Crystal & Symmetry & Theory & Electronic DOS in a window of about ±0.2 eV centered on the Fermi energy [states/eV per atom] & Fermi velocity averaged over the Fermi surface [10⁵ m/s] \\
\hline
NiLi & Pm$\bar{3}$m, no. 221 & DFT (PBEsol) & 0.838 & 3.799 \\